Computed values

With r2SCAN meta-GGA, we obtain for cubic Cs4Ag3CuF12 [Im-3m] a heat of formation of -2.17 eV atom⁻¹.
Calculations on tetragonal Ra2YO3Cl [P4/nmm] with r2SCAN meta-GGA yield a hole effective mass in the ab plane of 2.1 m0.